Calculated properties

fcc NbH2 / r²SCAN / unit-cell parameter a: 4.545 Å; vs experimental value: a = 4.563 Å (fluorite type)
η-AuSn4 in Ccce, #68, Ag substitutional on Au, 25% Ag / GGA-PBE / unit-cell parameter a: 6.731 Å / unit-cell parameter b: 11.76 Å / c lattice constant: 6.630 Å / average bond length at the dopant site (8 nearest neighbors): 2.935 Å / relative change in volume per atom: 0.316 %
NaBiF4 in R-3m / GGA-PBE / unit-cell parameter a: 4.121 Å / c lattice constant: 19.30 Å
ordered In0.75Ga0.25As in P-43m, #215, Ge substitutional on Ga, 1 in 4 / GGA-PBE / unit-cell parameter a: 6.096 Å / average bond length at the dopant site (4 nearest neighbors): 2.566 Å / relative change in volume per atom: 0.875 %
BiVSe4 in P-6m2, Sn substituting for Bi, 1 in 4 / PBE+D3(BJ) / unit-cell parameter a: 3.498 Å / c lattice constant: 12.92 Å / average bond length at the dopant site (6 nearest neighbors): 2.770 Å / relative change in volume per atom: -0.828 %
HfTaC2 in R-3m, #166, Zr substitutional on Hf, 1 in 7 / DFT-LDA / unit-cell parameter a: 3.171 Å / c lattice constant: 15.61 Å / average bond length at the dopant site (6 nearest neighbors): 2.287 Å / relative change in volume per atom: 0.227 %
NbWS3Se in P3m1, #156 / PBE+D3(BJ) / unit-cell parameter a: 3.257 Å / c lattice constant: 12.11 Å
Pb2Ge5Si5 in P3m1, Bi substituting for Pb (site 2 of 2), 1 in 6 / GGA-PBEsol / unit-cell parameter a: 4.073 Å / c lattice constant: 20.25 Å / average bond length at the dopant site (3 nearest neighbors): 2.623 Å / relative change in volume per atom: 0.583 %
YLuTa2O8 in C2, #5 / DFT-LDA / unit-cell parameter a: 6.862 Å / unit-cell parameter b: 10.72 Å / c lattice constant: 4.999 Å / mass per unit volume: 8.986 g/cc / average nearest-neighbor distance: 1.955 Å / average distance between Lu and its 8 nearest neighbours: 2.295 Å
ordered Si0.75Ge0.25O2 in R-3, #148 / GGA-PBEsol / unit-cell parameter a: 6.467 Å / c lattice constant: 7.642 Å
ZrWCS in P-6m2, #187 / GGA-PBEsol / unit-cell parameter a: 3.298 Å / c lattice constant: 11.69 Å
GaB4P5 in Cm, #8, Se substitutional on P (site 3 of 5), 1 in 15 / GGA-PBE / unit-cell parameter a: 11.14 Å / unit-cell parameter b: 3.347 Å / c lattice constant: 8.260 Å / average bond length at the dopant site (4 nearest neighbors): 2.181 Å / relative change in volume per atom: 1.388 %
VO2 in Pnma, #62 / GGA-PBE / unit-cell parameter a: 5.940 Å / unit-cell parameter b: 3.850 Å / c lattice constant: 8.431 Å / mass per unit volume: 2.857 g/cc / average nearest-neighbor distance: 1.802 Å / shortest interatomic distance: 1.767 Å; vs experimental value: VO2 (monoclinic, P21/c): density = 4.65 g/cm³ (X-ray density)
SnSi5C6 in Cm, #8, Sb substitutional on Sn, 1 in 4 / GGA-PBEsol / unit-cell parameter a: 16.42 Å / unit-cell parameter b: 3.154 Å / c lattice constant: 5.480 Å / average bond length at the dopant site (4 nearest neighbors): 2.063 Å / relative change in volume per atom: -0.222 %
ordered Cs0.25K0.75HgSb in P2/m, #10, In substitutional on Hg (site 1 of 2), 12.5% In / GGA-PBE / unit-cell parameter a: 8.610 Å / unit-cell parameter b: 4.907 Å / c lattice constant: 10.80 Å / average bond length at the dopant site (3 nearest neighbors): 2.845 Å / relative change in volume per atom: 0.600 %
LiH2N in C2 / r²SCAN / unit-cell parameter a: 6.947 Å / unit-cell parameter b: 10.22 Å / c lattice constant: 4.912 Å
TiTaAl4 in Amm2, #38 / r²SCAN / unit-cell parameter a: 3.980 Å / unit-cell parameter b: 3.911 Å / c lattice constant: 12.16 Å
ordered Hf0.5Zr0.5Si0.5Ge0.5O4 in I-4, #82, Nb substitutional on Zr, 1 in 4 / GGA-PBE / unit-cell parameter a: 4.837 Å / c lattice constant: 10.56 Å / average bond length at the dopant site (8 nearest neighbors): 2.190 Å / relative change in volume per atom: -0.645 %
Si4Ge3C in P-43m, #215 / DFT-LDA / unit-cell parameter a: 5.194 Å
ordered In0.25Al0.75N in P3m1, #156 / GGA-PBE / unit-cell parameter a: 3.229 Å / c lattice constant: 10.55 Å
Zr2VCoH6 in Amm2, #38, Mo substitutional on Zr (site 2 of 2), 1 in 6 / GGA-PBE / unit-cell parameter a: 4.470 Å / unit-cell parameter b: 3.538 Å / c lattice constant: 10.34 Å / average bond length at the dopant site (9 nearest neighbors): 2.122 Å / relative change in volume per atom: -2.514 %
TlGaSeTe in Fmmm, #69 / GGA-PBEsol / unit-cell parameter a: 6.604 Å / unit-cell parameter b: 11.40 Å / c lattice constant: 11.73 Å / mass per unit volume: 7.226 g/cc / average nearest-neighbor distance: 2.711 Å / average distance between Te and its 2 nearest neighbours: 2.648 Å
HgZnSiSe4 in I-4 / GGA-PBE / unit-cell parameter a: 6.001 Å / c lattice constant: 10.47 Å
AlSb, Si substitutional on Sb in a sheet, 1 in 18 / GGA-PBEsol / unit-cell parameter a: 3.353 Å / height difference Δz between the highest and lowest atoms: 6.334 Å / average bond length at the dopant site (3 nearest neighbors): 2.634 Å / relative change in area per atom: -3.578 %
cubic BaSnO3, vanadium substitutional on Sn, 1 in 8 / GGA-PBE / unit-cell parameter a: 4.156 Å / average bond length at the dopant site (6 nearest neighbors): 1.996 Å / relative change in volume per atom: -1.597 %
CoNiAl3 in R3m, #160, Zn substitutional on Ni, 25% Zn / GGA-PBEsol / unit-cell parameter a: 2.752 Å / c lattice constant: 30.85 Å / average bond length at the dopant site (12 nearest neighbors): 2.667 Å / relative change in volume per atom: 1.641 %
VNi2, thin (001)-oriented layer, about 8 Å thick / GGA-PBEsol / unit-cell parameter a: 2.497 Å / unit-cell parameter b: 3.518 Å / average nearest-neighbor distance: 2.458 Å / height difference Δz between the highest and lowest atoms: 6.154 Å
PtSTe, two-dimensional (2D) nanosheet / GGA-PBE / unit-cell parameter a: 3.808 Å / average nearest-neighbor distance: 2.543 Å / height difference Δz between the highest and lowest atoms: 2.632 Å / average distance between Te and its 3 nearest neighbours: 2.632 Å
ordered Ta0.5Nb0.5P in Pc, #7 / GGA-PBEsol / unit-cell parameter a: 4.688 Å / unit-cell parameter b: 4.688 Å / c lattice constant: 6.110 Å / mass per unit volume: 8.993 g/cc / average nearest-neighbor distance: 2.513 Å / lattice angle β of the conventional cell: 112.6 °
In2Al2N3As in Pm, Ge substituting for As, 1 in 4 / GGA-PBEsol / unit-cell parameter a: 5.676 Å / unit-cell parameter b: 3.391 Å / c lattice constant: 6.360 Å / average bond length at the dopant site (4 nearest neighbors): 2.495 Å / relative change in volume per atom: -0.271 %
NbMoN2 in P-6m2, #187, W substitutional on Mo, 1 in 9 / r²SCAN / unit-cell parameter a: 2.938 Å / c lattice constant: 5.538 Å / average bond length at the dopant site (6 nearest neighbors): 2.142 Å / relative change in volume per atom: 0.056 %
ordered In0.5Ga0.5P in Cm, #8 / GGA-PBE / unit-cell parameter a: 15.03 Å / unit-cell parameter b: 4.039 Å / c lattice constant: 9.680 Å